First-principles data

Si(001)/SiO2 interface, Si dangling bond (backed by three Si, a model of the Pb1 centre) with As in place of the Si near the interface, 0.7 Å from interface 2 on the Si side | HISS (remark: one site in one model; shallow levels aren't counted) | q for all EF within the Si band gap: 0.00 e